Computed values

compound; space group; method; result
Au2 Ba5 Sn1; I4/mcm; r²SCAN; net spin moment μS from a spin-orbit calculation 0.26 μB per formula unit
Ga4 Ir4 Sr3; I-43m; r²SCAN; "R at λ = 450 nm 37 %; R at λ = 550 nm 44 %; R at λ = 633 nm 46 %; R at λ = 650 nm 48 %"
Pt2HfGa; P63/mmc; r²SCAN; "occupation n_5d per Pt atom 8.9; EF-referenced center of mass of the occupied Pt 5d partial DOS -3.93 eV; occupation n_5d per Hf atom 2.8; EF-referenced center of mass of the occupied Hf 5d partial DOS -3.03 eV; occupation n_4s per Ga atom 1.2; EF-referenced center of mass of the occupied Ga 4s partial DOS -7.33 eV"
In2 Ti3 Zn1; P4/mmm; r²SCAN; "average Ti Bader charge 0.94 e; average Zn Bader charge -1.12 e; average In Bader charge -0.85 e"
F6 Fe1 Mg1 Sn1; C2; r2SCAN+U; "electron density-of-states effective mass 0.44 m_e; conduction band effective density of states Nc at 300 K 7.3e+18 per cm³; energy of the next same-spin conduction band above the lowest conduction band 0.36 eV; energy distance to the bottom of the conduction band of opposite spin 0.10 eV; effective mass of holes 29 m_e; m*_DOS,h 9.0 m_e"
As4 Ca1 Pd3 Sr2; P-4m2; r²SCAN; "imaginary dielectric function ε2 (interband only) at 0.5 eV 38; imaginary dielectric function ε2 (interband only) at 0.75 eV 36; imaginary dielectric function ε2 (interband only) at 1 eV 25; imaginary dielectric function ε2 (interband only) at 1.25 eV 20; imaginary dielectric function ε2 (interband only) at 1.5 eV 9.3; imaginary dielectric function ε2 (interband only) at 2 eV 5.7"
Fe1 Na1 O4 Pb1; Pmc2_1; r2SCAN+U; cell volume per atom 12.0 Å³/atom
C4 Ca3 Ir1; C2/m; r²SCAN; ρλ along the worst axis 117 ×10⁻¹⁶ Ω m²
Ca2 Ni1 Rh1; R3m; r2SCAN+rVV10; "saturation magnetisation μ_0M_s 0.031 T; spin polarization at EF -61 %"
Al3 Au1 Ti2; R-3m; r²SCAN; "imaginary dielectric function ε2 (interband only) at 3 eV 11; imaginary dielectric function ε2 (interband only) at 5 eV 17"
Ni1 O6 Pb2 Pd1; R3; r2SCAN+U; "ab-plane hole mass 2.2 m_e; mh* along c 5.3 m_e"
Al1 Ge1 Mn1 O5; Pnnm; r2SCAN+U; "energy above the ground-state hull 0.0 meV/atom; density 4.00 g/cm3"